TiO2 in its anatase form, (112) film coherently strained by -3% in plane, C2/c, crystal frame of undistorted anatase with a ≤ b / r²SCAN+rVV10 (remark: this method missed its lab check; r2SCAN+rVV10 missed a lab check of how strain shifts anatase's soft mode) / soft-mode frequency along a: 240 cm-1 / soft-mode frequency along b: 240 cm-1 / soft-mode frequency along c: 357 cm-1 / soft-mode share of the ionic permittivity along a: 0.47 / soft-mode share of the ionic permittivity along b: 0.47 / soft-mode share of the ionic permittivity along c: 0.93